HSE06 on r2SCAN+rVV10 geometries run on 5-layer stack of MoS2 in AbA BcB CbC BcB AbA stacking, sites lettered from the bottom, anions in capitals (remark: not checked against measurements) finished: conduction band minimum relative to the vacuum above (at K) = -4.214 eV, share of the conduction band minimum on layer 1 from the bottom = 50 %, share of the conduction band minimum on layer 2 from the bottom = 0.00 %, share of the conduction band minimum on layer 3 from the bottom = 0.00 %, share of the conduction band minimum on layer 4 from the bottom = 0.00 %, share of the conduction band minimum on layer 5 from the bottom = 50 %
r2SCAN+rVV10 run on initially clean Ge(100)-p(2×2) with buckled dimers after adsorption of 12.5 N atoms per nm², reaction 1/2 N2(g) → N(surface), 1.28 nm² cell (remark: this method missed its lab check on metals; a rebuilt layer, which a real surface needn't reach) finished: mean reaction energy (from zero up to this coverage) = 0.03 eV, mean reaction energy (from 9.4 per nm² up to this coverage) = -0.07 eV
r2SCAN run on amorphous oxide of In and Zn in the atomic ratio 1:5, Zn atom (bonded to 3 O; to 4 O without the defect; 2.49 Å from the defect) at an O vacancy (charge 0; the missing O was bonded to 4 Zn; nearest metals Zn at 1.4 Å, Zn at 1.7 Å, Zn at 2.1 Å, Zn at 2.5 Å and Zn at 3.6 Å) (remark: such values missed their lab check; a learned potential made the glass) finished: quadrupole coupling C_Q of ⁶⁷Zn = 46.6 MHz, field-gradient asymmetry η = 0.09
TASK on r2SCAN geometries run on 4H-SiC (P63mc) with Ge on 1.56% of the C sites (7.6×10²⁰ cm⁻³), periodic array of neutral dopants, site beside 4 Si (quasi-cubic), at the undoped r2SCAN lattice, site symmetry 3m, no spin-orbit coupling (remark: not checked against measurements; another form is close in energy, and other methods may prefer it) finished: dopant scattering potential for electrons (rms matrix element times cell volume, between states 1.18 Å⁻¹ apart and 0.00 eV from the band edge) = 17 eV Å³
r2SCAN with semicore states run on amorphous oxide with a metal composition of In:Ga:Zn = 1:1:2, Zn atom (bonded to 4 O at 1.94 to 2.09 Å), defect-free, quenched sample 6 (remark: such values missed their lab check; a learned potential made the glass; the sign means little, as η is near 1) finished: quadrupole coupling C_Q of ⁶⁷Zn = 9.4 MHz
ωB97M-V//ωB97X-D3(BJ) run on the gas-phase dissociative electron attachment e⁻ + ZnCl(Me-amd) → ZnCl + Me-amd⁻, Me-amd: N,N'-dimethylacetamidinato (remark: not checked against measurements) finished: thermochemical threshold energy at 0 K = 2.01 eV
rev-vdW-DF2 run on CNH(ads) → NH(ads) + C(ads) on Ru(10-11) (remark: this method missed its lab check) finished: activation barrier from the adsorbed reactant = 0.84 eV
r2SCAN run on Σ5 (001) twist grain boundary in rock-salt MgO (remark: from thin grains and few k-points, so it can be tenths of an eV off) finished: highest occupied level relative to the bulk valence band maximum = 0.14 eV, lowest empty level relative to the bulk conduction band minimum = -0.99 eV
rev-vdW-DF2 run on the reaction Mo(PF2)2(PF3)* → Mo(PF2)(PF3)* + PF2* on Mo(110) (remark: this method puts whole depositions too far uphill; a ligand is bound by another atom than usual) finished: reaction energy (each species adsorbed separately) = -0.04 eV
ωB97X-D3(BJ) run on oxidative addition Pt(CH2CHCH2)2(g) + HI(g) → PtH(CH2CHCH2)2I(g) finished: activation entropy at 298 K and 1 bar (from separated reactants, singlet path) = -141.3 J/(mol K), zero-point contribution to the activation enthalpy (from separated reactants, singlet path) = 5.0 kJ/mol
r2SCAN-D4//PBE0-D3(BJ) run on gas-phase reaction IrCl3 → IrCl2 + Cl (remark: not checked against measurements; spin-orbit coupling is treated only roughly) finished: bond dissociation enthalpy at 298 K = 264.8 kJ/mol
LAK on r2SCAN geometries run on a-InGaZnO4 obtained at a quenching rate of 3 K ps⁻¹, In atom (bonded to 6 O at 2.12 to 2.49 Å), defect-free, quenched sample 1 (remark: such values missed their lab check, which had only other elements; a learned potential made the glass) finished: quadrupole coupling C_Q of ¹¹⁵In = -191 MHz
rev-vdW-DF2//r2SCAN+rVV10 run on clean (10-10)-oriented slab of wurtzite ZnO, reaction Zn* + 2 HCl(g) + 2 N2H4(g) → Zn vacancy holding 2 H + ZnCl2(N2H4)2(g) at a top Zn atom (originally bonded to 3 O), 1.34 nm² cell (remark: not checked against measurements; the last uptake includes an O atom's return to its site) finished: overall reaction energy per atom removed = -3.07 eV
ωB97M-V//PBE0-D3(BJ) run on gas-phase reaction SiMe3(OMe) → SiHMe3 + HCHO (remark: not checked against measurements) finished: activation enthalpy at 298 K (one step) = 311.8 kJ/mol, Gibbs energy of activation at 298 K and 1 bar (one step) = 316 kJ/mol, Gibbs energy of activation at 500 K and 1 bar (one step) = 318 kJ/mol, Gibbs energy of activation at 700 K and 1 bar (one step) = 321 kJ/mol
rev-vdW-DF2//r2SCAN+rVV10 run on a-SiO2 (4.1 OH/nm²), reaction O-H* + MoOCl4 → O-MoOCl3* + HCl at a full inhibitor layer of trimethoxy(propyl)silane (bound by Si(nPr)(OMe)3 + H* → SiC5H13O2* + CH4O; 2.8 per nm²), 1.45 nm² cell (remark: not checked against measurements; one patch of a glass that a learned potential made; the slab has a lower form) finished: transition-state energy (relative to the separated reactants) = 2.58 eV, activation barrier (from the adsorbed state) = 3.06 eV, shift of the transition-state energy by the inhibitor (inhibited less uninhibited surface, each at its best site) = 2.87 eV, reaction energy (from the separated reactants to the adsorbed products) = 2.22 eV, reaction energy (from the separated reactants to the separated products) = 1.40 eV
a mean-field microkinetic model on RPBE//rev-vdW-DF2 (worse than guessing on published processes) run on thermal ALD of RuSi on Ru/Si-terminated CsCl-type RuSi(110) from Ru(Me-amd)2(CO)2, then SiH3Cl, doses: 10 Pa for 2 s then 100 Pa for 10 s, with 5 s purges, Me-amd: N,N'-dimethylacetamidinate (remark: this model missed its lab check; growth from the precursor alone may be false; the model has no sink for the precursor's carbon, so any that stays limits growth; saturation is unsure, as dense layers rebuild the surface; no growth of RuSi; that may be false, as this functional puts deposition too far uphill) finished: net Ru growth per cycle (100 °C) = 0.00 atoms/nm², net Si growth per cycle (100 °C) = 0.00 atoms/nm², net Ru growth per cycle (200 °C) = 0.00 atoms/nm², net Si growth per cycle (200 °C) = 0.00 atoms/nm², net Ru growth per cycle (300 °C) = 0.00 atoms/nm², net Si growth per cycle (300 °C) = 0.00 atoms/nm²